Task: estimate the rev-vdW-DF2 result for Cl2I2MoO [#1] (remark: doubtful: the cell and its end members may not have kept one structure).
Answer: alloy formation enthalpy from the I4 parent compounds MoOCl4 and MoOI4 1.215 meV atom⁻¹

Task: estimate the vdW-DF3-opt2 result for ClI3MoO [#8] (remark: doubtful: the cell and its end members may not have kept one structure).
Answer: alloy formation enthalpy from the I4 parent compounds MoOCl4 and MoOI4 4.710 meV atom⁻¹